Simulation summary

crystal, space group, case, theory, total energy per atom referenced to zero strain [meV/atom], axial stress under uniaxial loading (tensile positive) [GPa]
orthorhombic Hf3MoN2, Amm2, +3.6% uniaxial strain along [001], PET-OMat-S (machine-learned potential), 14.54, 7.760